compound	symmetry	functional	result
MgGa5	P-62m, No. 189	DFT-r2SCAN	gallium 4s occupation number per atom 1.3; Ga 4s-band center vs. EF (occupied states) -5.32 eV; gallium 4p occupation number per atom 2.0; Ga 4p-band center vs. EF (occupied states) -4.20 eV
C10H10N2O	P-1, No. 2	r2SCAN+rVV10	carbon 2p occupation number per atom 2.7; occupied C 2p band centre relative to the VBM -4.86 eV; hydrogen 1s occupation number per atom 0.7; occupied H 1s band centre relative to the VBM -5.65 eV; oxygen 2p occupation number per atom 4.6; occupied O 2p band centre relative to the VBM -3.39 eV
Sc2GeSe	Pmmn, No. 59	DFT-r2SCAN	scandium 3d occupation number per atom 1.8; Sc 3d-band center vs. EF (occupied states) -2.30 eV; germanium 4s occupation number per atom 1.5; Ge 4s-band center vs. EF (occupied states) -8.12 eV; germanium 4p occupation number per atom 3.4; Ge 4p-band center vs. EF (occupied states) -1.63 eV
Y2Fe5Ni3B2	P6mm, No. 183	DFT-r2SCAN	yttrium 4d occupation number per atom 2.2; Y 4d-band center vs. EF (occupied states) -2.69 eV; iron 3d occupation number per atom 6.7; Fe 3d-band center vs. EF (occupied states) -2.69 eV; nickel 3d occupation number per atom 8.8; Ni 3d-band center vs. EF (occupied states) -2.48 eV
MnRhPtCu	Pmmm, No. 47	DFT-r2SCAN	manganese 3d occupation number per atom 5.5; Mn 3d-band center vs. EF (occupied states) -2.89 eV; rhodium 4d occupation number per atom 8.5; Rh 4d-band center vs. EF (occupied states) -2.27 eV; platinum 5d occupation number per atom 9.1; Pt 5d-band center vs. EF (occupied states) -3.35 eV
Hf6CuTe2	P-62m, No. 189	DFT-r2SCAN	tellurium 5p occupation number per atom 4.1; Te 5p-band center vs. EF (occupied states) -5.53 eV
As2O3	P21	r2SCAN+rVV10	arsenic 4s occupation number per atom 1.4; occupied As 4s band centre relative to the VBM -7.31 eV; arsenic 4p occupation number per atom 1.7; occupied As 4p band centre relative to the VBM -4.15 eV; oxygen 2p occupation number per atom 4.9; occupied O 2p band centre relative to the VBM -3.68 eV
YRhIrGa2	I-4m2, No. 119	DFT-r2SCAN	yttrium 4d occupation number per atom 1.8; Y 4d-band center vs. EF (occupied states) -2.67 eV; rhodium 4d occupation number per atom 8.4; Rh 4d-band center vs. EF (occupied states) -2.49 eV; iridium 5d occupation number per atom 8.0; Ir 5d-band center vs. EF (occupied states) -2.68 eV
Ra2EuWO6	Fm-3m	DFT-r2SCAN	europium 5d occupation number per atom 1.0; Eu 5d-band center vs. EF (occupied states) -5.19 eV; europium 4f occupation number per atom 6.7; Eu 4f-band center vs. EF (occupied states) -0.17 eV; tungsten 5d occupation number per atom 3.1; W 5d-band center vs. EF (occupied states) -6.73 eV
La6SbAs3P2	C2/m	r2SCAN+rVV10	lanthanum 5d occupation number per atom 1.9; lanthanum 4f occupation number per atom 0.2; La 4f-band center vs. EF (occupied states) -1.20 eV; antimony 5s occupation number per atom 1.5; Sb 5s-band center vs. EF (occupied states) -8.27 eV; antimony 5p occupation number per atom 3.8
CaMg2AgIn4	R-3m, No. 166	DFT-r2SCAN	silver 4d occupation number per atom 9.8; Ag 4d-band center vs. EF (occupied states) -5.10 eV; indium 5s occupation number per atom 1.5; In 5s-band center vs. EF (occupied states) -5.18 eV; indium 5p occupation number per atom 2.6; In 5p-band center vs. EF (occupied states) -2.59 eV
Mg7Ga2	P-31m, No. 162	DFT-r2SCAN	gallium 4s occupation number per atom 1.6; Ga 4s-band center vs. EF (occupied states) -5.75 eV; gallium 4p occupation number per atom 3.0; Ga 4p-band center vs. EF (occupied states) -2.78 eV
Sr2Y2Sn2O	I4/mmm, No. 139	DFT-r2SCAN	oxygen 2p occupation number per atom 5.0; O 2p-band center vs. EF (occupied states) -5.34 eV
MgCuSi	C2/m	DFT-r2SCAN	copper 3d occupation number per atom 9.7; Cu 3d-band center vs. EF (occupied states) -3.87 eV; silicon 3p occupation number per atom 3.7; Si 3p-band center vs. EF (occupied states) -3.83 eV
CrF5	Pnma	r2SCAN+U+rVV10	chromium 3d occupation number per atom 3.6; occupied Cr 3d band centre relative to the VBM -4.49 eV; fluorine 2p occupation number per atom 5.4; occupied F 2p band centre relative to the VBM -3.11 eV
CsRbGeBr4	I4mm, No. 107	r2SCAN+rVV10	cesium 5p occupation number per atom 6.0; occupied Cs 5p band centre relative to the VBM -8.32 eV; rubidium 4p occupation number per atom 6.0; occupied Rb 4p band centre relative to the VBM -11.15 eV; germanium 4s occupation number per atom 1.9; occupied Ge 4s band centre relative to the VBM -7.02 eV
YRuRh2B	P4/mmm, No. 123	DFT-r2SCAN	yttrium 4d occupation number per atom 2.0; Y 4d-band center vs. EF (occupied states) -2.40 eV; ruthenium 4d occupation number per atom 7.3; Ru 4d-band center vs. EF (occupied states) -1.99 eV; rhodium 4d occupation number per atom 8.2; Rh 4d-band center vs. EF (occupied states) -2.72 eV
Li2Pd5Sn	I4/mmm, No. 139	DFT-r2SCAN	palladium 4d occupation number per atom 9.4; Pd 4d-band center vs. EF (occupied states) -2.77 eV; tin 5s occupation number per atom 1.3; Sn 5s-band center vs. EF (occupied states) -8.33 eV; tin 5p occupation number per atom 2.7; Sn 5p-band center vs. EF (occupied states) -3.97 eV
CsTlSiS3	P-1	r2SCAN+rVV10	sulfur 3p occupation number per atom 4.8; occupied S 3p band centre relative to the VBM -2.07 eV
La2MgPt2	P4/mbm	DFT-r2SCAN	lanthanum 5d occupation number per atom 2.3; La 5d-band center vs. EF (occupied states) -2.60 eV; lanthanum 4f occupation number per atom 0.2; La 4f-band center vs. EF (occupied states) -2.39 eV; platinum 5d occupation number per atom 9.0; Pt 5d-band center vs. EF (occupied states) -3.35 eV
Nb14MoGa	P4/mmm, No. 123	DFT-r2SCAN	niobium 4d occupation number per atom 4.2; Nb 4d-band center vs. EF (occupied states) -1.78 eV; molybdenum 4d occupation number per atom 5.2; Mo 4d-band center vs. EF (occupied states) -2.01 eV; gallium 4s occupation number per atom 1.1; Ga 4s-band center vs. EF (occupied states) -7.12 eV
Ca3Fe2Mo2O12	P1	r2SCAN+U	iron 3d occupation number per atom 5.6; occupied Fe 3d band centre relative to the VBM -5.50 eV; molybdenum 4d occupation number per atom 3.3; occupied Mo 4d band centre relative to the VBM -4.37 eV; oxygen 2p occupation number per atom 5.0; occupied O 2p band centre relative to the VBM -2.36 eV
PaRu3Ga2	P-3m1, No. 164	DFT-r2SCAN	gallium 4s occupation number per atom 1.0; Ga 4s-band center vs. EF (occupied states) -7.29 eV; gallium 4p occupation number per atom 1.9; Ga 4p-band center vs. EF (occupied states) -3.66 eV
BaNiRh2	R-3m, No. 166	DFT-r2SCAN	barium 5p occupation number per atom 6.0; Ba 5p-band center vs. EF (occupied states) -13.43 eV; nickel 3d occupation number per atom 8.8; Ni 3d-band center vs. EF (occupied states) -1.78 eV; rhodium 4d occupation number per atom 8.4; Rh 4d-band center vs. EF (occupied states) -2.51 eV
AgMn(IO3)4	P-1, No. 2	r2SCAN+rVV10	oxygen 2p occupation number per atom 4.8; occupied O 2p band centre relative to the VBM -3.57 eV
MgHfPdIn	F-43m, No. 216	DFT-r2SCAN	hafnium 5d occupation number per atom 3.2; Hf 5d-band center vs. EF (occupied states) -2.43 eV; palladium 4d occupation number per atom 9.3; Pd 4d-band center vs. EF (occupied states) -3.54 eV; indium 5s occupation number per atom 1.3; In 5s-band center vs. EF (occupied states) -6.49 eV
CdSnTeO6	P321, No. 150	DFT-r2SCAN	tellurium 5s occupation number per atom 0.7; occupied Te 5s band centre relative to the VBM -9.48 eV; tellurium 5p occupation number per atom 1.2; occupied Te 5p band centre relative to the VBM -5.15 eV; oxygen 2p occupation number per atom 5.1; occupied O 2p band centre relative to the VBM -2.35 eV
La2Mg3Cu2Al	Cm	DFT-r2SCAN	aluminum 3p occupation number per atom 2.7; Al 3p-band center vs. EF (occupied states) -2.23 eV
SrLaAuS3	P21/m, No. 11	r2SCAN+rVV10	lanthanum 5d occupation number per atom 1.8; lanthanum 4f occupation number per atom 0.2; occupied La 4f band centre relative to the VBM -2.03 eV; gold 5d occupation number per atom 9.6; occupied Au 5d band centre relative to the VBM -3.91 eV; sulfur 3p occupation number per atom 4.9
LaPt2Al2	I4/mmm, No. 139	DFT-r2SCAN	lanthanum 5d occupation number per atom 2.0; La 5d-band center vs. EF (occupied states) -2.74 eV; lanthanum 4f occupation number per atom 0.2; La 4f-band center vs. EF (occupied states) -2.11 eV; platinum 5d occupation number per atom 9.0; Pt 5d-band center vs. EF (occupied states) -3.88 eV
Mn21Ga2C6	C2, No. 5	DFT-r2SCAN	carbon 2p occupation number per atom 3.6; C 2p-band center vs. EF (occupied states) -4.92 eV
Cs2VI5	Fmm2, No. 42	r2SCAN+U+rVV10	cesium 5p occupation number per atom 6.0; occupied Cs 5p band centre relative to the VBM -7.65 eV; vanadium 3d occupation number per atom 3.6; occupied V 3d band centre relative to the VBM -1.59 eV; iodine 5p occupation number per atom 5.5; occupied I 5p band centre relative to the VBM -1.62 eV